Computed values

RhCl(CO) adsorbed on Rh(211) precovered with 5.6 CO per nm², 1.07 nm² cell
functional: rev-vdW-DF2
remark: an adsorbed state may be short-lived
shortest Rh_ads–Rh_surf distance: 2.58 Å
d$_{min}$(C–Rh), adsorbate C to surface Rh: 2.04 Å
d$_{min}$(Cl–Rh), adsorbate Cl to surface Rh: 2.41 Å
r(Rh–C) within the adsorbate: 1.96 Å
r(C–O) within the adsorbate: 1.17 Å
r(Rh–Cl) within the adsorbate: 2.38 Å